Simulation summary

TiNi₄Al₃ [P4/mmm, tetragonal]
functional: r2SCAN
field gradient Vzz (Ti): -0.83 ×10²¹ V/m²
field gradient's asymmetry (Ti): 0.00
quadrupole coupling size (Ti): 4.94 MHz
highest NQR line (Ti): 1.06 MHz
field gradient Vzz (Ni): 0.97 ×10²¹ V/m²
field gradient's asymmetry (Ni): 0.13